Formula; Space group; System; Theory; Remark; Magnetic moment [μ_B/atom]
SmHO2; P21/m; -; HSE06 hybrid DFT; -; 1.25
VRb2Cl2Br4; I4/mmm; moments aligned in the same direction; DFT (PBEsol); -; 0.11
L12 TiCo3; Pm-3m; -1.5% biaxial strain in the (110) plane; LDA+SOC; -; 0.07
MoBaSe3; P63/mmc; -; DFT-LDA; -; 0.26
Ga2Co4VMg; P4/mmm; -; DFT-LDA; -; 0.00
D023 Pd3Mn; -; -; optB86b-vdW; not the ground state; 1.14
Nb2WReS8; Pmm2; on the lattice of Nb2WReSe8; N12; -; 0.00
SnMnSe4; P2/m; moments aligned in the same direction; rVV10; -; 0.48
AlTi3Mn2S8; R-3m; -; r2SCAN+rVV10; -; 0.50
Fe3CoMn2; C2/m; -; HSEsol; -; 2.89
Au3CuNi2Pt6Rh4; P1; -; DFT-LDA; doubtful; 0.11
Ni2PtCo2Mn3; Fmmm; -; DFT-LDA; doubtful: the run may have ended in a false, metastable or unconverged electronic or spin state; 0.99
Ti5AgCo4; P4/mmm; -; rev-vdW-DF2; -; 0.29
Mn6ZrGe6; P6/mmm; moments aligned in the same direction; rVV10; -; 0.92
In4Co6PdAu; P3m1; -; DFT (PBEsol); -; 0.64
HfNbV2N4; P4/mmm; -; SCAN; -; 0.51